Calculated properties

Mg3La, (0001) film, about 8 Å thick / hybrid DFT (HSE06) / theoretical bandgap energy: 0.00 eV
hexagonal Ta2Co3Sn (space group P63/mmc), (10-10) slab, 12.9 Å film / vdW-DF3-opt2 / theoretical bandgap energy: 0.00 eV
Mg3YCu3, (0001) slab, about 9 Å thick (on the ordered crystal's own axes), with Li for the outermost Mg / hybrid DFT (HSE06) / theoretical bandgap energy: 0.00 eV
orthorhombic InAl3As2P2 (space group Pmm2) / WC / theoretical bandgap energy: 0.99 eV
orthorhombic MnFe2Ni3 (space group Amm2), (010) slab, 6.9 Å film / hybrid DFT (HSE06) / theoretical bandgap energy: 0.00 eV
In2Ga2PSb3 (space group P3m1) / r2SCAN+D3(BJ)-ATM / theoretical bandgap energy: 0.00 eV
tetragonal SrScPt2Zn (space group I-4m2) / hybrid DFT (HSE06) / theoretical bandgap energy: 0.00 eV
monoclinic Sc6As2Se3S (space group C2) / BEEF-vdW / theoretical bandgap energy: 0.00 eV
MnTe2 (space group Pa-3), (001) surface, 6.3 Å film / BLYP / theoretical bandgap energy: 0.00 eV
hexagonal ordered Sn0.5Si0.5 (space group P63/mmc) / DFT (LDA) / theoretical bandgap energy: 0.16 eV
tetragonal Mo2RuCu (space group P4mm) / DFT (PBEsol) / theoretical bandgap energy: 0.00 eV
orthorhombic calcium thiosilicate (Ca2SiS4) (space group Fddd), (010) slab, 11.9 Å film / HSE03 / theoretical bandgap energy: 3.46 eV
TaWO4 (space group Pmn21), (100) surface, 8.3 Å film / HSE12s+SOC / theoretical bandgap energy: 0.00 eV
tetragonal CaIrP (space group I41md), (110) slab, 11.7 Å film / vdW-DF2 / theoretical bandgap energy: 0.00 eV
tetragonal Ir4Cu (space group I4/m), (101) slab, 9.6 Å film / HSEsol / theoretical bandgap energy: 0.00 eV
dihafnium silicide (Hf2Si), (10-10) slab, about 12 Å thick / HSE12s / theoretical bandgap energy: 0.00 eV
tetragonal SrPdMnGe2 (space group I-4m2) / hybrid DFT (HSE06) / theoretical bandgap energy: 0.00 eV
YZrZn2, (110) slab, about 7 Å thick (on the ordered crystal's own axes), with La for the outermost Y / hybrid DFT (HSE06) / theoretical bandgap energy: 0.00 eV
monoclinic ordered Sn1.25Ge0.75Te (space group Cm) / hybrid DFT (HSE06) / theoretical bandgap energy: 0.00 eV
orthorhombic AtBr2Cl (space group Cmc21) / HSE06+D3(BJ) / theoretical bandgap energy: 2.11 eV
ZnS (space group Cm) / PBE0 / theoretical bandgap energy: 4.01 eV; vs lab value: ZnS (phase not stated): band gap 3.54 eV (300 K, direct)
rhombohedral HgZn4S3Te2 (space group R3m), (11-20) slab, 8.1 Å film / DFT (PBEsol) / theoretical bandgap energy: 1.48 eV
orthorhombic ordered Cd0.5Zn0.5O (space group Cmc21), (010) slab, 6.3 Å film / hybrid DFT (HSE06) / theoretical bandgap energy: 1.64 eV
TaV3CrRh (space group Pm) / DFT (r2SCAN) / theoretical bandgap energy: 0.00 eV